Task: estimate the DFT-PBEsol result for Ti$_4$ZnInO$_2$ (No. 187) (-2.4% (10$\bar{1}$0) biaxial strain).
Answer: density of states within about 0.2 eV of the Fermi level 0.638 states/eV per atom, energy relative to the unstrained cell 12.78 meV/atom and mean in-plane stress, positive in tension -6.612 GPa

Q: What does DFT-PBEsol give for VCo3Al2 (P4/mmm) (-2.4% uniaxial strain along [001])?
A: The density of states within about 0.2 eV of the Fermi level is 0.802 states/eV per atom, the spin polarisation near the Fermi level is 67.15 %, the largest spin moment on one atom is 0.678 μB, the energy relative to the unstrained cell is 3.577 meV/atom and the uniaxial stress, positive in tension is -3.698 GPa.